Computed values

zinc-blende InP (F-43m), Cd on In's site next to P on In's site, charge -1, C1 symmetry, local vibrational mode: the 8th highest of 10, mostly of atoms other than the defect's P, in a phonon gap by DFT (r2SCAN) -> squared amplitude of the mode's normalized mass-weighted eigenvector on one P atom 2.23 Å from the defect's P 0.67, squared amplitude of the mode's normalized mass-weighted eigenvector on one P atom 2.26 Å from the defect's P 0.09, squared amplitude of the mode's normalized mass-weighted eigenvector on one P atom 2.28 Å from the defect's P 0.06, fraction of the mode's kinetic energy on a nearby Cd atom 0.02
hexagonal gallium mononitride, Be_Ga–Be_Ga pair, charge -1, Cs symmetry, local vibrational mode: the 6th highest of 9, in a phonon gap by DFT (r2SCAN) -> fractional contribution to the mode's kinetic energy from the defect beryllium atom whose nearest nitrogen neighbour is further away 0.29, mode kinetic energy fraction on N at 1.77 Å from the defect's Be 0.15, mode kinetic energy fraction on N at 1.84 Å from the defect's Be 0.12, mode kinetic energy fraction on N at 1.80 Å from the defect's Be 0.11, mode kinetic energy fraction on N at 1.81 Å from the defect's Be 0.10, displacement angle θ from the c axis (defect Be with the longer nearest-N distance) 47 °
4H-carborundum, Sc_Si–F_i pair, 4H polytype, charge -2, Cs symmetry, local vibrational mode: the 3rd highest of 4, mostly of atoms other than the defect's F, in a phonon gap by DFT (r2SCAN) -> higher of the kinetic energy distribution (KED) fractions for the 2 carbon atoms 2.24 Å from the defect's fluorine 0.32, lesser of the fractional contributions to the mode kinetic energy from the 2 C neighbours 2.24 Å away from the F of the defect 0.25, fraction of the mode's kinetic energy on a nearby C atom 0.07, fractional contribution to the mode kinetic energy from a Sc neighbour 2.20 Å away from the F of the defect 0.05, higher of the kinetic energy distribution (KED) fractions for the 2 silicon atoms 1.90 Å from the defect's fluorine 0.04, lesser of the fractional contributions to the mode kinetic energy from the 2 Si neighbours 1.90 Å away from the F of the defect 0.03
rhombohedral LaAlO3 (R-3c), interstitial H, charge -1, Ci symmetry, local vibrational mode: the 2nd highest of 3 by DFT (r2SCAN) -> mode kinetic energy fraction on the defect H 0.92, fraction of the mode's kinetic energy on an O atom 2.10 Å from the defect's H (larger fraction of 2 such atoms) 0.03, fraction of the mode's kinetic energy on an O atom 2.10 Å from the defect's H (smaller fraction of 2 such atoms) 0.03, polar angle θ of the displacement relative to c (defect H) 41 °
α-quartz germanium oxide (P3_121), Al_Ge–Si_Ge pair, charge -1, C1 symmetry, local vibrational mode: the 2nd highest of 11, mostly of atoms other than the defect's Si and Al by DFT (r2SCAN) (remark: may lie within the host's longitudinal optical band) -> fraction of the mode's kinetic energy on an O atom 1.64 Å from the defect's Si (largest fraction among 3 such atoms) 0.39, KE(O)/KE(mode) for O at 1.64 Å from defect Si (2nd highest ratio of 3 such atoms) 0.33, mode kinetic energy fraction on O at 1.59 Å from the defect's Si 0.06, mode kinetic energy fraction on the defect Si 0.06, fraction of the mode's kinetic energy on an O atom 1.64 Å from the defect's Si (3rd largest fraction among 3 such atoms) 0.03
HfO2 (Pca21), interstitial H next to interstitial O, charge -3, C1 symmetry, local vibrational mode: the highest of 4 by DFT (r2SCAN) -> mode kinetic energy fraction on the defect H 0.98
hafnium(IV) silicate (I4_1/amd), B_Si–Si_Hf pair, charge -1, Cs symmetry, local vibrational mode: the highest of 3, mostly of atoms other than the defect's B, in a phonon gap by DFT (r2SCAN) -> mode kinetic energy fraction on O at 1.57 Å from the defect's B 0.50, mode kinetic energy fraction on O at 1.53 Å from the defect's B 0.09, fraction of the mode's kinetic energy on a nearby Si atom 0.08, mode kinetic energy fraction on the defect B 0.04, fraction of the mode's kinetic energy on an O atom 1.45 Å from the defect's B (larger fraction of 2 such atoms) 0.04, fraction of the mode's kinetic energy on an O atom 1.45 Å from the defect's B (smaller fraction of 2 such atoms) 0.04
cubic indium sesquioxide, Al_In–N_O pair, charge 0, C1 symmetry, local vibrational mode: the highest of 3 by DFT (r2SCAN) (remark: may lie within the host's longitudinal optical band) -> mode kinetic energy fraction on the defect N 0.54, mode kinetic energy fraction on O at 2.01 Å from the defect's Al 0.19, mode kinetic energy fraction on O at 1.97 Å from the defect's Al 0.07, mode kinetic energy fraction on O at 1.95 Å from the defect's Al 0.02, mode kinetic energy fraction on the defect Al 0.02, vibration angle of the defect's N atom from a ⟨110⟩ direction 22 °
cubic yttrium(III) oxide (Ia-3), Si_Y–H_i pair, charge 0, C3 symmetry, local vibrational mode: the 2nd highest of 4, a bend or wag of H across its bond to Si, 2-fold degenerate by DFT (r2SCAN) (remark: the structure may be metastable in r2SCAN) -> mode kinetic energy fraction on the defect H 0.93, mode kinetic energy fraction on O at 1.68 Å from the defect's Si 0.02
ZB gallium monoarsenide, O_As–Si_Ga pair, charge +2, Cs symmetry, local vibrational mode: the 2nd highest of 4 by DFT (r2SCAN) -> mode kinetic energy fraction on the defect Si 0.80, mode kinetic energy fraction on the defect O 0.07, fraction of the mode's kinetic energy on an As atom 2.40 Å from the defect's Si (larger fraction of 2 such atoms) 0.06, fraction of the mode's kinetic energy on an As atom 2.40 Å from the defect's Si (smaller fraction of 2 such atoms) 0.05, vibration angle of the defect's Si atom from a ⟨110⟩ direction 6 °
rock-salt magnesium monoxide, point defect O_i, charge -2, Td symmetry, local vibrational mode: the only one, 3-fold degenerate by DFT (r2SCAN) -> mode kinetic energy fraction on the defect O 0.63, maximum kinetic energy distribution (KED) fraction among the 4 magnesium atoms 1.83 Å from the defect's oxygen 0.04, squared amplitude of the normalized mass-weighted eigenvector on a Mg atom 1.83 Å from the defect O, 2nd largest of 4 such values 0.04, 3rd largest fractional contribution to the mode kinetic energy among the 4 Mg neighbors 1.83 Å away from the O of the defect 0.04, 4th largest fractional contribution to the mode kinetic energy among the 4 Mg neighbours 1.83 Å away from the O of the defect 0.04, modal KE fraction (nearby O, maximum of 3 values) 0.04
cubic boron monoarsenide (F-43m), C_As–C_As pair, charge 0, Cs symmetry, local vibrational mode: the 12th highest of 12 found about its light atoms, in a phonon gap by DFT (r2SCAN) (remark: the structure may be metastable in r2SCAN; further local modes may be missing) -> fractional contribution to the mode kinetic energy from a B neighbour 1.59 Å away from the C of the defect 0.45, E_kin(atom)/E_kin(mode) for the defect C closer to its nearest B 0.21, fractional contribution to the mode's kinetic energy from the defect carbon atom whose nearest boron neighbour is further away 0.06, fractional contribution to the mode kinetic energy from a B neighbour 1.81 Å away from the C of the defect 0.05, fractional contribution to the mode kinetic energy from a B neighbour 1.73 Å away from the C of the defect 0.02, angle between the vibrational displacement and a ⟨111⟩ axis for the defect C whose nearest B is closer 14 °
cubic gallium monophosphide, O_P–Si_Ga pair, charge 0, Cs symmetry, local vibrational mode: the highest of 6, shared by the defect's Si and O by DFT (r2SCAN) -> mode kinetic energy fraction on the defect O 0.66, mode kinetic energy fraction on the defect Si 0.34, vibration angle of the defect's O atom from a ⟨110⟩ direction 15 °
wurtzite zinc monoxide, S_O–V_Zn pair, charge -2, Cs symmetry, local vibrational mode: the 4th highest of 4 found about its light atoms, in a phonon gap by DFT (r2SCAN) -> mode kinetic energy fraction on the defect S 0.20, modal KE fraction (nearby Zn, maximum of 4 values) 0.09, normalized kinetic energy distribution (KED) weight of the Zn atom contributing 2nd most to the mode out of 4 nearby 0.09, fractional contribution to the mode kinetic energy from a Zn neighbour 2.26 Å away from the S of the defect 0.08, normalised kinetic energy distribution (KED) weight of the Zn atom contributing 3rd most to the mode out of 4 nearby 0.08, fraction of the mode's kinetic energy on a nearby O atom 0.07
wurtzite aluminium nitride (P6_3mc), B_Al–Be_Al pair, charge 0, C1 symmetry, local vibrational mode: the only one, in a phonon gap by DFT (r2SCAN) -> mode kinetic energy fraction on N at 1.71 Å from the defect's Be 0.02
diamond (carbon), C_i–C_i pair, charge -1, C1 symmetry, local vibrational mode: the 2nd highest of 9 found about its light atoms by DFT (r2SCAN) -> squared amplitude of the mode's normalized mass-weighted eigenvector on one C atom 1.28 Å from the defect's C 0.47, squared amplitude of the mode's normalized mass-weighted eigenvector on one C atom 1.43 Å from the defect's C 0.25, share of the mode's kinetic energy on the defect's C with the shorter distance to its nearest C 0.12, squared amplitude of the mode's normalized mass-weighted eigenvector on one C atom 1.36 Å from the defect's C 0.04
2H-molybdenum(IV) sulfide (P6_3/mmc), N_S–Se_S pair, 2H polytype, at the measured lattice, charge 0, C1 symmetry, local vibrational mode: the 4th highest of 4, mostly of atoms other than the defect's N, in a phonon gap by DFT (r2SCAN) -> higher of the kinetic energy distribution (KED) fractions for the 2 molybdenum atoms 2.00 Å from the defect's nitrogen 0.19, lesser of the fractional contributions to the mode kinetic energy from the 2 Mo neighbours 2.00 Å away from the N of the defect 0.19, fractional contribution to the mode kinetic energy from a Mo neighbour 2.01 Å away from the N of the defect 0.14, fraction of the mode's kinetic energy on a nearby Se atom 0.04
CuAu-I ordered InGaAs2, Be_Ga–Si_In pair, In and Ga in alternate (001) planes (the real alloy is mostly random), charge 0, C1 symmetry, local vibrational mode: the 5th highest of 6 by DFT (r2SCAN) -> mode kinetic energy fraction on the defect Si 0.81, fraction of the mode's kinetic energy on an As atom 2.42 Å from the defect's Si (larger fraction of 2 such atoms) 0.07, mode kinetic energy fraction on As at 2.43 Å from the defect's Si 0.06, fraction of the mode's kinetic energy on an As atom 2.42 Å from the defect's Si (smaller fraction of 2 such atoms) 0.02, polar angle θ of the displacement relative to c (defect Si) 69 °
zinc-blende AlAs (F-43m), C on As's site next to interstitial H, charge 0, C3v symmetry, local vibrational mode: the 9th highest of 9, 2-fold degenerate, in a phonon gap by DFT (r2SCAN) -> normalised kinetic energy distribution (KED) weight of the As atom contributing 3rd most to the mode out of 6 nearby 0.04, normalized kinetic energy distribution (KED) weight of the As atom contributing 4th most to the mode out of 6 nearby 0.03, normalized kinetic energy distribution (KED) weight of the As atom contributing 5th most to the mode out of 6 nearby 0.03, normalized kinetic energy distribution (KED) weight of the As atom contributing 6th most to the mode out of 6 nearby 0.03, mode kinetic energy fraction on the defect H 0.02
2H-tungsten(IV) selenide, Nb_W–O_Se pair, 2H polytype, at the measured lattice, charge -1, Cs symmetry, local vibrational mode: the 3rd highest of 5 by DFT (r2SCAN) -> mode kinetic energy fraction on the defect O 0.93, fractional contribution to the mode kinetic energy from a Nb neighbour 2.11 Å away from the O of the defect 0.06, polar angle θ of the displacement relative to c (defect O) 79 °